Calculated properties

[r2SCAN+U] MgMn2Fe2(PO4)4 in Pm: largest spin moment within a sphere = 4.13 μB
[r2SCAN+rVV10] monoclinic EuLaI₄ in C2/c, no. 15: largest spin moment within a sphere = 6.95 μB
[DFT (r2SCAN)] tetragonal Ir₃CoLa₂As₄ in P-4m2, no. 115: largest spin moment within a sphere = 1.53 μB
[DFT (r2SCAN)] monoclinic Cr₂Ti₄C₃P₃ in C2/c, no. 15: largest spin moment within a sphere = 1.69 μB, best other order less best altermagnet = -116 meV per magnetic atom
[DFT (r2SCAN)] orthorhombic RhCa₂SrO₅ in Immm, no. 71: largest spin moment within a sphere = 0.40 μB
[DFT (r2SCAN)] tetragonal FeTa₄Si in P4/mcc, no. 124: largest spin moment within a sphere = 1.58 μB
[DFT (r2SCAN)] tetragonal TiLaGe in P4/nmm, no. 129: largest spin moment within a sphere = 0.89 μB
[DFT (r2SCAN)] tetragonal InPt₆V in P4/mmm, no. 123: largest spin moment within a sphere = 1.37 μB
[DFT (r2SCAN)] CoRh3Ir4 in C2/m: largest spin moment within a sphere = 2.09 μB
[DFT (r2SCAN)] LaZrAs in I4/mmm: largest spin moment within a sphere = 0.22 μB
[DFT (r2SCAN)] monoclinic ScMnLa₂S₆ in P2₁/c, no. 14: largest spin moment within a sphere = 3.65 μB, best other order less best altermagnet = -2.6 meV per magnetic atom
[DFT (r2SCAN)] LaCo2BC in Cmcm: largest spin moment within a sphere = 0.87 μB
[DFT (r2SCAN)] monoclinic Ni₄VGe in C2/m, no. 12: largest spin moment within a sphere = 0.29 μB
[DFT (r2SCAN)] tetragonal CoCr₉B₆ in I4/m, no. 87: largest spin moment within a sphere = 1.56 μB
[DFT (r2SCAN)] Ru2TaSn in I4/mmm: largest spin moment within a sphere = 0.57 μB
[DFT (r2SCAN)] hexagonal TcBaO₃: largest spin moment within a sphere = 1.46 μB, mean spin splitting in the top 1 eV of filled states = 0.017 eV, mean spin splitting in the bottom 1 eV of empty states = 0.010 eV, best other order less best altermagnet = 51 meV per magnetic atom
[r2SCAN+U] hexagonal Ni₄CdCs₅F₁₅ in P6₃/mmc, no. 194: largest spin moment within a sphere = 1.74 μB, best other order less best altermagnet = -2.1 meV per magnetic atom
[DFT (r2SCAN)] rhombohedral URb₂Te₃O₁₂ in R-3m, no. 166: largest spin moment within a sphere = 0.94 μB
[DFT (r2SCAN)] rhombohedral Fe₅VSi₂ in R-3m, no. 166: largest spin moment within a sphere = 2.86 μB
[DFT (r2SCAN)] tetragonal Sn₂Co₂La in P4/nmm, no. 129: largest spin moment within a sphere = 1.66 μB
[r2SCAN+rVV10] orthorhombic NbCoTe₂ in Cmce, no. 64: largest spin moment within a sphere = 1.18 μB, mean spin splitting in the top 1 eV of filled states = 0.022 eV, mean spin splitting in the bottom 1 eV of empty states = 0.026 eV, best other order less best altermagnet = 2.8 meV per magnetic atom
[DFT (r2SCAN)] AgPdAs2O7 in C2: largest spin moment within a sphere = 0.62 μB
[DFT (r2SCAN)] tetragonal CoHf₄Si in P4/mcc, no. 124: largest spin moment within a sphere = 0.25 μB
[DFT (r2SCAN)] Y6Pd2Si in P-62m: largest spin moment within a sphere = 0.21 μB